| compound | space group | system | method | result |
|---|---|---|---|---|
| TiNb2TaC4 | P2/m | +3.6% uniaxial strain along [010] | PET-MAD-S 1.6 (machine-learned potential) | energy relative to the unstrained cell 15.05 meV/atom; uniaxial stress, positive in tension 12.57 GPa |
| AgCuHgI4 | P222 | under biaxial strain of +0.8% in the (100) plane | PBE | energy relative to the unstrained cell 0.192 meV/atom; mean in-plane stress, positive in tension 0.119 GPa |
| rosiaite-type strontium metaantimonate | - | under biaxial strain of -2.4% in the (0001) plane | RPBE | energy relative to the unstrained cell 14.65 meV/atom; mean in-plane stress, positive in tension -6.222 GPa |
| Cd6S3Se2Te | P31m | +1.5% uniaxial deformation along [1-100] | PBE | energy relative to the unstrained cell 0.742 meV/atom; uniaxial stress, positive in tension 0.631 GPa |
| FeCoB2 | I-4m2 | under biaxial strain of -2.25% in the (001) plane | MACE-MPA-0 (machine-learned potential) | energy relative to the unstrained cell 10.86 meV/atom; mean in-plane stress, positive in tension -10.23 GPa |
| Ga2AlN3 | I-4m2 | +4.5% shear strain between [100] and [001] | CHGNet 0.3.0 (machine-learned potential) | energy relative to the unstrained cell 6.552 meV/atom; shear stress 4.078 GPa |
| ordered LiTa0.5Nb0.5O3 | R3 | under biaxial strain of +1% in the (11-20) plane | PBE | energy relative to the unstrained cell 1.393 meV/atom; mean in-plane stress, positive in tension 2.362 GPa |
| SnSi5Ge6 | P-4m2 | +2.25% shear strain between [110] and [001] | PET-OMAD-S (machine-learned potential) | energy relative to the unstrained cell 1.571 meV/atom; shear stress 1.026 GPa |
| Li6PBi | P-6m2 | under biaxial strain of +1.5% in the (0001) plane | PET-OMAD-S (machine-learned potential) | energy relative to the unstrained cell 2.260 meV/atom; mean in-plane stress, positive in tension 1.333 GPa |
| Ge2BiSb3Te8 | Pm | shear strain of +6.75% between the [100] and [010] directions | MACE-MPA-0 (machine-learned potential) | energy relative to the unstrained cell 6.712 meV/atom; shear stress 0.976 GPa |
| ordered Hf0.25Zr0.5Ti0.25O2 | Pm | shear strain of +3.6% between the [010] and [100] directions | PET-OMAD-S (machine-learned potential) | energy relative to the unstrained cell 2.504 meV/atom; shear stress 2.648 GPa |
| NaLiCu2Se2 | P4mm | -1.5% uniaxial strain along [001] | PBEsol | energy relative to the unstrained cell 0.310 meV/atom; uniaxial stress, positive in tension -0.334 GPa |
| CoZnSiO4 | Imma | -1% biaxial strain in the (100) plane | rigid-ion Morse (force field) | energy relative to the unstrained cell 2.198 meV/atom; mean in-plane stress, positive in tension -3.599 GPa |
| Ga3AlN4 | P-43m | -0.5% uniaxial strain along [111] | GFN1-xTB (tight binding) | energy relative to the unstrained cell 0.166 meV/atom; uniaxial stress, positive in tension -0.838 GPa |
| ScGaO3 | Pnma | +1.5% uniaxial deformation along [001] | PET-MAD-S 1.6 (machine-learned potential) | energy relative to the unstrained cell 1.727 meV/atom; uniaxial stress, positive in tension 3.718 GPa |
| YLuO3 | P3m1 | +1.6% uniaxial deformation along [0001] | AM05 | energy relative to the unstrained cell 1.321 meV/atom; uniaxial stress, positive in tension 2.183 GPa |
| lanthana | P-3m1 | under biaxial strain of +1.2% in the (10-10) plane | PET-MAD-S 1.6 (machine-learned potential) | energy relative to the unstrained cell 1.282 meV/atom; mean in-plane stress, positive in tension 1.106 GPa |
| orthorhombic tridymite (silica) | C222_1 | +0.75% uniaxial deformation along [100] | WC | energy relative to the unstrained cell 0.155 meV/atom; uniaxial stress, positive in tension 0.463 GPa |
| InGa4AlP6 | R3 | +1% biaxial strain in the (0001) plane | GFN1-xTB (tight binding) | energy relative to the unstrained cell 2.190 meV/atom; mean in-plane stress, positive in tension 1.505 GPa |
| Hf3NbO8 | Pmm2 | -0.75% uniaxial deformation along [001] | PBE | energy relative to the unstrained cell 0.604 meV/atom; uniaxial stress, positive in tension -1.889 GPa |
| InGaN2 | R3m | +2.25% biaxial strain in the (0001) plane | GFN1-xTB (tight binding) | energy relative to the unstrained cell 7.385 meV/atom; mean in-plane stress, positive in tension 3.368 GPa |
| Zn4SbB3O10 | Cm | +3% uniaxial deformation along [100] | PBE | energy relative to the unstrained cell 4.220 meV/atom; uniaxial stress, positive in tension 3.931 GPa |
| ordered Al0.5Ga0.5P | P3m1 | +2% biaxial strain parallel to (0001), zero out-of-plane strain | GFN1-xTB (tight binding) | energy relative to the unstrained cell 8.980 meV/atom; mean in-plane stress, positive in tension 3.115 GPa |
| Ag4SbAs | P4mm | +3% uniaxial strain along [100], other dimensions held | PET-OMat-S (machine-learned potential) | energy relative to the unstrained cell 4.980 meV/atom; uniaxial stress, positive in tension 2.567 GPa |